Calculated properties

SG4 gives a neutral Zr antisite on the Ti site (Zr_Ti) in tetragonal Zr₂TiAu (P4/mmm, no. 123) (periodic cell with 32 atoms) a density of states within about 0.4 eV of the Fermi level of 0.904 states/eV per atom.
DFT-r2SCAN predicts that Fe incorporated on the Mn sublattice (Fe_Mn) in cubic WMn₄Al (F4̄3m, no. 216) (substituted fraction x = 1/16) has a density of states within about 0.4 eV of the Fermi level of 0.741 states/eV per atom, a spin polarisation near the Fermi level of 45.93 % and a largest spin moment on one atom of 1.841 μB.
DFT-HSE06 predicts that K substituting for Ba in cubic perovskite BaMoO3 (Pm-3m) (12.5% K) (remark: doubtful) has a density of states within about 0.4 eV of the Fermi level of 0.283 states/eV per atom.
vdW-DF-cx gives Ag incorporated on the Au sublattice (Ag_Au) in trigonal Au₂In₃ (P3̄m1, no. 164) (Ag doping level: 25%) a density of states within about 0.4 eV of the Fermi level of 0.368 states/eV per atom.
DFT-PBEsol gives the neutral Yb vacancy (V_Yb) in trigonal ytterbium oxysulfide (P3̄m1, no. 164) (periodic cell with 30 atoms) a density of states within about 0.4 eV of the Fermi level of 3.658 states/eV per atom.
DFT-PBEsol predicts that a neutral Sn vacancy (site 1 of 2) in AuSn2Sb (R3m) (28-atom cell) has a density of states within about 0.4 eV of the Fermi level of 0.494 states/eV per atom.
DFT-HSE06 predicts that Li incorporated on the Co sublattice (Li_Co) in Heusler MnCo₂Si (substituted fraction x = 1/16) has a density of states within about 0.4 eV of the Fermi level of 0.198 states/eV per atom, a spin polarisation near the Fermi level of 51.62 %, a net spin moment of the cell of 42.05 μB and a largest spin moment on one atom of 3.569 μB.
DFT-HSE06 predicts that Ga incorporated on the Si sublattice (Ga_Si) in hexagonal Ta₂Co₃Si (P6₃/mmc, no. 194) (substituted fraction x = 1/6) has a density of states within about 0.4 eV of the Fermi level of 0.600 states/eV per atom.